Simulation summary

Calculations on a Cu-for-Y substitution (CuY) in cubic yttrium(III) oxide (Ia-3, #206) (site 8a, first coordination shell 6 × O, average site–O distance 2.28 Å) with r2SCAN with HSE06 band edges (remark: less sure for a partly filled d or f shell; the host's gap may be too narrow; this method missed its lab check) yield a transition level above valence band (+1/0) of 0.92 eV, a transition level below conduction band (+1/0) of 4.74 eV, a transition level above valence band (0/-1) of 2.17 eV, a transition level below conduction band (0/-1) of 3.48 eV, a transition level above valence band (-1/-2) of 3.33 eV and a transition level below conduction band (-1/-2) of 2.32 eV.
With DD-r2SCAN, we obtain for a Ga-on-N antisite defect (GaN) in wurtzite gallium mononitride (P6_3mc, #186) (N↑ − N↓ equivalent to 0 μB at q = +4 and 1 μB at q = +3) (remark: one charge is never the lowest (negative U)) a transition level above valence band (+4/+3) of 1.16 eV and a transition level below conduction band (+4/+3) of 2.53 eV.